Calculated properties

Q: What does r2SCAN give for the (001) surface plane of PtP2O7 (space group No. 14) (top layer a half-occupied layer of O, then O, P, PO2, a half-occupied layer of O and O)?
A: The outward displacement of the outermost O atoms relative to the slab centre is 0.10 Å.